Calculated properties

Calculations on Ni2In in P-3m1 with PET-OMat-S (machine-learned potential) yield a formation energy of -0.04 eV/atom.
With GGA-PBEsol, we obtain for barium calcium bismuth fluoride (BaCaBiF) in P4/nmm a conduction-band effective mass of 0.71 m0.